BaCaSi4O10 (P4/ncc) by r2SCAN → mass density 3.08 g/cm^3, E_compound − E_competing phases 52 meV/atom, cohesive energy of the solid 6.33 eV atom⁻¹
PdZn7Cd16Mg8O32 (No. 12) by r²SCANh → calculated electronic band gap 0.74 eV
Fe5LiAs4 (No. 12) by r2SCAN → mass density 6.58 g/cm^3, cohesive energy of the solid 3.82 eV atom⁻¹, density of states at the Fermi energy 0.323 per eV per atom
Ti15SiO32 (P1), (001) surface, on: cation by r²SCAN+U → E_ad of H2O on a metal(loid) cation -0.98 eV, E_ad of NH3 on a metal(loid) cation -1.19 eV, adsorption energy difference (H2O minus NH3) at a metal or metalloid cation site 0.21 eV
MoNb3Te2 (No. 99) by rev-vdW-DF2 → cell volume per atom 21.1 Å3/atom
AlLiTe2 (No. 33) by HSE06 → calculated smallest direct gap 3.28 eV, calculated band gap with SOC 2.84 eV
OsSi2P4 (No. 1) by r2SCAN → net magnetic moment μ 0.00 μ_B/atom
Cs3PF6Te (No. 127) by r²SCAN+rVV10 → cell volume per atom 29.1 Å3/atom